When neutral Ir on the vanadium site (Ir(V)) in VWIr2 [P4/mmm] (32-atom supercell) is calculated with r2SCAN, the average outward displacement of the defect's nearest neighbors is 0.002 Å and the maximum atomic displacement in the host lattice is 0.041 Å.

When a neutral In vacancy (8-fold site) in La9Ru4In5 [I4/mmm] (36-atom cell, from the pure elements) is calculated with r2SCAN+SOC (remark: doubtful: it includes the strain energy of another functional's geometry), the defect formation enthalpy ΔH_f is 2.25 eV.

When Sc2IrCu [Fm-3m] is calculated with HSEsol, the density of states within about 0.4 eV of the Fermi energy is 0.461 states/eV per atom.

When Ti2V2Mn [I4/mmm] is calculated with r2SCAN, the formation energy is -0.02 eV atom⁻¹.